Formula  Space group  Theory  Remark  Mixing energy relative to TiMo3Ge8 and TiW3Ge8 in the Pm structure [meV per atom]
TiMo2WGe8  Pm, #6  PW91  doubtful: it includes the strain energy of another functional's geometry  -0.905